Calculated properties

[DFT (r2SCAN)] V₄Mn₅Os [Cmmm] (remark: doubtful): density of states within about 0.4 eV of the Fermi level = 0.665 states/eV per atom, spin polarisation near the Fermi level = -20.05 %, highest zone-centre vibration of the computed cell = 296.6 cm⁻¹, largest spin moment on one atom = 3.449 μB, energy of mixing from V2Mn3 and V2Os3 in the I4/mmm structure = -190.4 meV/atom
[DFT (r2SCAN)] SnSiO4 [I-4], +1.5% biaxial strain in the (001) plane: volume = 18 Å³ per atom